## CaMnRhAs2 in No. 22
PET-OMat-S (machine-learned potential) results
mean atomic volume: 17.7 Å3/atom

## NbWSi in Pnma, on the lattice of HfWSi
r2SCAN meta-GGA results
average DOS within approximately ±0.4 eV of the Fermi level: 0.617 states/eV per atom

## Pb2CdSnSe4 in R3m, +1.6% uniaxial strain along [0001], other dimensions held
SCAN+rVV10 results
calculated energy gap: 0.56 eV

## Ti2Nb2Ru in No. 139
r2SCAN meta-GGA results
average DOS within approximately ±0.2 eV of the Fermi level: 1.010 states/eV per atom

## Ba2LuO3Br in No. 129
GAM results
one-third of the trace of the high-frequency dielectric tensor: 3.909
n_avg (long-wavelength limit, mean over directions): 1.977
Δn (n_e − n_o): 0.033

## CaVZnF6 in No. 149
HSE06 hybrid DFT results
calculated energy gap: 2.93 eV

## TiRh2 in No. 65
HSE06 hybrid DFT results
mean atomic volume: 14.1 Å3/atom

## Na2SrSiO4 in No. 121
MACE-MPA-0 (machine-learned potential) results
ΔH_f: -2.57 eV/atom